HfZr3Ti4Ge4 [No. 38], biaxial ε∥ = -1.2%, (010) plane; DFT-r2SCAN; DOS near EF (about ±0.4 eV) 0.897 states/eV per atom; elastic strain energy 4.580 meV atom⁻¹; mean biaxial stress (tension positive) -3.469 GPa
PtCu5 [P2/m]; MACE-MPA-0 (machine-learned potential); enthalpy of formation -0.07 eV atom⁻¹
Ag2HgSiSe3Te [No. 8], biaxial ε∥ = +1.5%, (010) plane; DFT-r2SCAN; calculated band gap 0.16 eV
CrPt12Zn3 [No. 123]; WC; total magnetic moment per atom 0.15 μB/atom
CaNiSi2 [No. 65]; DFT-PBEsol; enthalpy of formation -0.62 eV atom⁻¹
Zr4CuAl [No. 123]; DFT-r2SCAN; enthalpy of formation -0.21 eV atom⁻¹
Zn3SiO2F6 [No. 164]; DFT (LDA) (remark: doubtful); hole effective mass mh* harmonically averaged over directions 4.211 m0
C2HgN2Se2 [C2/m], at 1 GPa; HSE06+D3; maximum distance from C to its first-shell neighbors 1.164 Å; volumetric strain -8.544 %
SrSbAsO6 [P312]; DD-RSH-CAM; calculated Eg (direct) 6.987 eV; median optical transition energy 13.93 eV
Sc2Pt2Ge3 [Cmcm]; DFT-r2SCAN; D_calc 9.392 g/cc; mean nearest-neighbor separation 2.576 Å; unit-cell edge length a 4.036 Å; b-axis lattice constant 17.60 Å; unit cell dimension c 6.948 Å; average Pt-site bond length (10 nearest neighbors) 2.767 Å
W2CoIrSi2 [R-3m], on the lattice of W2CoNiSi2; HSE03; DOS near EF (about ±0.2 eV) 0.431 states/eV per atom
InTaO4 [Cmcm], -2.4% biaxial strain in the (001) plane; TPSS; conduction-band effective mass 0.57 m0
Mn3Pb3Se5Te [P3m1]; DFT-PBEsol; enthalpy of formation -0.31 eV atom⁻¹
CS2 [P42/mnm]; MACE-MPA-0+D3(BJ) (machine-learned potential) (remark: doubtful: it relaxed to a cell whose proportions differ from the given one's by over 8%); V/N 27.9 A^3/atom
C7H8N4Te [P21], -3% biaxial strain in the (010) plane; HSE06+D3; calculated Eg (direct) 2.387 eV
HfPtSe2Te2 [No. 156]; rev-vdW-DF2; V/N 25.7 A^3/atom
MgLa2PbO6 [No. 148]; DFT-r2SCAN; V/N 13.6 A^3/atom
CrPt6In [No. 123]; DFT-PBEsol; unit-cell edge length a 3.922 Å; unit cell dimension c 7.877 Å; D_calc 18.33 g/cc; mean nearest-neighbor separation 2.724 Å
CuSn2Te3 [Immm], +1.2% uniaxial strain along [100]; DFT-PBEsol; V/N 26.7 A^3/atom
Li2Bi2O2SSe [No. 99]; r2SCAN+D3(BJ) (remark: doubtful); hole effective mass mh* harmonically averaged over directions 0.805 m0
MoAsP [No. 29], biaxial ε∥ = +2%, (001) plane; DFT (LDA); DOS near EF (about ±0.4 eV) 0.278 states/eV per atom
YGa3Al2N6 [No. 21]; DFT-PBEsol; calculated Eg (direct) 2.479 eV
MgNiZn10 [No. 44], constrained to the NiPdZn10 lattice; DFT-PBEsol; DOS near EF (about ±0.4 eV) 0.210 states/eV per atom
CdZnS2 [P4/mmm], on the lattice of CdZnSe2; N12; elastic stiffness constant C13 36.63 GPa; elastic stiffness constant C33 45.02 GPa; elastic stiffness constant C44 37.98 GPa; Poisson's ratio (Voigt–Reuss–Hill average) 0.312; longitudinal wave velocity of the polycrystalline aggregate 3.589 km s⁻¹; transverse acoustic velocity vT in polycrystalline form 1.874 km s⁻¹